Task: estimate the HSE06 result for KRb3Ag4Se4 (space group I4mm) (+1.8% shear strain between [001] and [110]).
Answer: calculated band gap 1.38 eV

Q: What does r²SCAN give for sodium lutetium niobium oxide (NaLu<sub>2</sub>NbO<sub>6</sub>) (space group No. 146)?
A: The density is 7.100 g/cc, the mean NN distance is 2.065 Å, the unit-cell parameter a is 5.548 Å, the c is 14.79 Å and the average nearest-neighbor distance at the 3-coordinate Na site is 2.281 Å.

Task: estimate the GGA-PBEsol result for hafnium tungsten nitride (Hf<sub>2</sub>WN<sub>3</sub>) (space group No. 71).
Answer: D(E) averaged from about 0.2 eV below to about 0.2 eV above E<sub>F</sub> 0.360 states/eV per atom, G<sub>Hill</sub> 86.07 GPa, Young's modulus E in the Hill approximation 236.3 GPa, Poisson's ratio (Voigt–Reuss–Hill average) 0.373, longitudinal sound speed in the polycrystalline material 5.356 km s⁻¹ and isotropic aggregate V<sub>S</sub> 2.412 km s⁻¹

Q: What does LDA give for indium bismuth nitride (In<sub>4</sub>BiN<sub>3</sub>) (space group No. 215)?
A: The atomic volume is 19.1 Å³/atom.

Q: What does HSE06 give for Ca4HgO5 (space group I4/m) (on the lattice of Cd4HgO5)?
A: The calculated band gap is 2.49 eV.

Task: estimate the HSEsol result for rubidium chromium fluoride (RbCrF<sub>6</sub>) (space group No. 148) (-2.4% biaxial strain in the (0001) plane).
Answer: lowest zone-center optical phonon frequency (negative if imaginary) -187.1 cm^-1

Q: What does r²SCAN give for Al<sub>5</sub>N<sub>2</sub>As<sub>3</sub> (space group No. 119) (on the lattice of Ga5N2As3) (remark: doubtful)?
A: The lowest zone-center optical phonon frequency (negative if imaginary) is 84.13 cm^-1.

Task: estimate the r²SCAN result for α-V<sub>2</sub>O<sub>5</sub>.
Answer: lowest zone-center optical phonon frequency (negative if imaginary) 65.90 cm^-1, mean electronic dielectric constant ε<sub>∞</sub> 5.009 and polarization-averaged long-wavelength refractive index 2.238
Measurements on it find an electronic permittivity of 4 and a refractive index of 2.42.

Task: estimate the r²SCAN result for ordered LiCl<sub>0.5</sub>I<sub>0.5</sub> (space group No. 122) (+1.5% biaxial strain in the (001) plane).
Answer: perpendicular strain ε<sub>⊥</sub> along the (001) normal -2.028 %

Task: estimate the r2SCAN+D3(BJ)+SOC result for BaSr2CaS4 (space group Cmmm).
Answer: atomic volume 27.3 Å³/atom

Q: What does GGA-PBEsol give for the Y-Ni-Zn compound Y<sub>2</sub>NiZn (space group No. 225)?
A: The formation energy per atom is -0.34 eV/atom.

Q: What does BEEF-vdW give for TiCoGe (space group P-62m) (+3.6% biaxial strain in the (0001) plane, other dimensions held)?
A: The electron spin polarization in an energy window around E<sub>F</sub> is 9.82 %, the max. atomic spin moment m<sub>s</sub> is 0.562 Bohr magnetons, the total energy per atom referenced to zero strain is 34.12 meV per atom and the half-trace of the in-plane stress tensor (compression negative) is 10.23 GPa.

Q: What does SevenNet-l3i5+D3(BJ) (machine-learned potential) give for barium tin zirconium oxide (BaSnZr<sub>2</sub>O<sub>6</sub>) (space group No. 44)?
A: The lowest zone-center optical phonon frequency (negative if imaginary) is -25.92 cm^-1.

Q: What does HISS give for the Nb-V-Au compound NbVAu<sub>2</sub> (space group No. 123)?
A: The atomic volume is 16.3 Å³/atom.

Task: estimate the WC result for the La-Cu-Ga-Al compound LaCuGa<sub>2</sub>Al<sub>4</sub> (space group No. 123) (on the lattice of LaAuGa2Al4).
Answer: D(E) averaged from about 0.2 eV below to about 0.2 eV above E<sub>F</sub> 0.279 states/eV per atom

Task: estimate the PET-OMat-S (machine-learned potential) result for ordered RbNaS<sub>0.5</sub>Te<sub>0.5</sub> (space group No. 99).
Answer: formation energy per atom -1.02 eV/atom

Q: What does HSE06 give for the Mg-Pt-Au compound Mg<sub>3</sub>Pt<sub>2</sub>Au (space group No. 123) (+0.75% biaxial strain in the (110) plane)?
A: The D(E) averaged from about 0.2 eV below to about 0.2 eV above E<sub>F</sub> is 0.213 states/eV per atom, the total energy per atom referenced to zero strain is 1.052 meV per atom and the half-trace of the in-plane stress tensor (compression negative) is 1.110 GPa.

Q: What does optB88-vdW give for hafnium tantalum silicide (HfTaSi) (space group No. 129)?
A: The atomic volume is 17.9 Å³/atom.

Q: What does PET-MAD-S 1.6 (machine-learned potential) give for BaGeS<sub>2</sub> (space group No. 6)?
A: The lowest zone-center optical phonon frequency (negative if imaginary) is 81.45 cm^-1, the κ<sub>l</sub>,avg (300 K) is 2.023 W/(m K) and the isotopically pure lattice thermal conductivity κ<sub>pure</sub> at 300 K, averaged over x, y and z is 2.039 W/(m K).

Task: estimate the r2SCANh result for GaAlIn2SbAs3 (space group Pmm2).
Answer: calculated direct gap E<sub>g</sub>,dir 1.058 eV

Q: What does PET-MAD-S 1.6 (machine-learned potential) give for Ba2SrSc (space group P4mm)?
A: The G<sub>Hill</sub> is 7.67 GPa, the Young's modulus E in the Hill approximation is 18.94 GPa, the Poisson's ratio (Voigt–Reuss–Hill average) is 0.235, the longitudinal sound speed in the polycrystalline material is 2.517 km s⁻¹, the isotropic aggregate V<sub>S</sub> is 1.481 km s⁻¹ and the Debye temperature from elastic wave velocities is 134.1 K.

Task: estimate the r²SCAN result for the Ba-Mg-Ag-Ga compound BaMg<sub>2</sub>AgGa (space group No. 107) (on the lattice of BaMg2InGa).
Answer: phonon-limited basal-plane resistivity at 300 K 67.93 μΩ·cm, ρ<sub>c</sub> (phonon-limited, 300 K) 45.51 μΩ·cm, EPC constant λ 0.719 and 300 K electron mean free path 3.758 nm

Task: estimate the r²SCAN result for lanthanum cobalt boride (LaCo<sub>2</sub>B<sub>2</sub>) (space group No. 139) (at 3 GPa).
Answer: D(E) averaged from about 0.2 eV below to about 0.2 eV above E<sub>F</sub> 0.402 states/eV per atom, orientationally averaged unscreened plasma frequency 3.900 eV, basal-plane Drude plasma energy ħω_p 3.612 eV, ω<sub>p</sub> ∥ c 4.420 eV, ρ<sub>0λ</sub> averaged over transport directions 14.42 10⁻¹⁶ Ω m² and ab-plane ρ × λ 16.50 10⁻¹⁶ Ω m²

Q: What does rVV10 give for HfZrS4 (space group P2/m)?
A: The atomic volume is 23.2 Å³/atom.